{"compound": "monoclinic ZrO2 with a fluorinated (001) face carrying bridging fluorine at an areal density of 7.5 nm⁻²", "system": "surface Zr atom (bonded to 5 O and 2 F; 1.4 Å below the surface's top heavy atom; one of 4 alike)", "method": "r2SCAN ΔSCF on r2SCAN+rVV10 geometries", "remark": "its lab check passed, but had no case like this; less sure for a transition metal in a compound", "Zr 3d5/2 BE shift from the substrate signal [eV]": 0.33, "Zr 3d5/2 BE shift from the substrate line (initial-state part only) [eV]": 0.04, "Zr 3d5/2 final-state shift vs. the substrate line [eV]": 0.29}